First-principles data

Formula & Space group & Case & Method & Remark & Result & experiment \\
\hline
lonsdaleite (C) & - & (0001) slab, 14.6 Å thick hydrogen-passivated film & HSE06@PBE & - & calculated direct gap Eg,dir 2.971 eV & bulk C (diamond, Fd-3m): smallest direct gap 7.12 eV (single crystal, 133 K, reflectance) \\
Co2NiSi6 (cobalt nickel silicide) & Immm & (100) slab, 3.8 Å slab & DFT (PBEsol) & doubtful: it includes the strain energy of another functional's geometry & surface energy per unit area 1.9 J m-2 & - \\
Ga2AlN3 & P63mc & neutral Ga vacancy (site 2 of 2), 48-atom cell & r2SCAN meta-GGA & - & net magnetic moment of the simulation cell (spin only) 3 μ_B; maximum local spin moment 0.559 μ_B & - \\
Nb2CO & P-6m2 & (11-20) surface, 6.0 Å film & DFT (PBE) & - & mean nearest-neighbor separation 2.138 angstrom; geometric slab thickness excluding atomic radii 4.270 angstrom; min. internuclear distance 2.054 angstrom & - \\
TaLuLaAsO8 & Cm & - & DFT (PBEsol) & - & ρ 7.796 g cm⁻³; mean nearest-neighbor separation 1.941 angstrom; lattice parameter along the a axis 14.57 angstrom; lattice parameter b 3.848 angstrom; unit cell dimension c 5.303 angstrom; β angle of the conventional unit cell 91.63 degrees & - \\
TiMoN2 (titanium molybdenum nitride) & P3m1 & O_N (site 2 of 4), 25% O doping & DFT (PBE) & - & maximum local spin moment 0.000 μ_B & - \\
ordered InSe0.75S0.25 & P3m1 & I_Se (site 1 of 3), site fraction 1/12 & r2SCAN+D3(BJ) & doubtful: the moment doesn't fit the electron count, so bands are partly filled on this k-mesh & net magnetic moment of the simulation cell (spin only) 0.778 μ_B; maximum local spin moment 0.048 μ_B & - \\
anti-rutile Ti2N(001) & - & 7.5 Å slab & r2SCAN meta-GGA & - & density of electronic states g(E) within roughly 0.2 eV on either side of the Fermi level 0.864 states/eV per atom & - \\
intermetallic ZnZr2 & I4/mmm & V_Zr (q = 0), periodic cell with 27 atoms & r2SCAN+rVV10 & - & density of electronic states g(E) within roughly 0.4 eV on either side of the Fermi level 0.853 states/eV per atom & - \\
ZnMg3Te2Se2 & Cmmm & - & optB88-vdW & - & density of electronic states g(E) within roughly 0.4 eV on either side of the Fermi level 0.157 states/eV per atom & - \\
ordered Ga0.5Al0.5P & P3m1 & V_Ga (q = 0) (site 2 of 3), 36-atom supercell, referenced to the pure elements & PET-OMAD-S (machine-learned potential) & - & defect formation enthalpy ΔHf 4.5 eV & - \\
AlScYLaO6 & I-4 & - & DFT (PBE) & doubtful: it includes the strain energy of another functional's geometry & mixing energy relative to LaYAl2O6 and LaYSc2O6 in the I-42m structure -2.339 meV atom⁻¹ & - \\
face-centered cubic Co(110) & - & 6.2 Å slab & r2SCAN+rVV10 & - & electron work function 4.7 eV & Co (fcc, Fm-3m): work function 5 eV \\
B2 AlPd(110) & Pm-3m & 6.5 Å slab & DFT (PBEsol) & - & surface energy per unit area 1.4 J m-2 & - \\
ordered Ge0.1875Si0.8125 & P1 & Ga_Si (site 4 of 13), site fraction 1/26 & PET-MAD-S 1.6 (machine-learned potential) & - & substitution energy 0.2 eV & - \\
ordered Mg0.5Zn0.5O & P3m1 & biaxially strained by +2.4% in the (0001) plane & DFT (PBE) & - & lattice parameter along the a axis 3.379 angstrom; unit cell dimension c 5.063 angstrom & - \\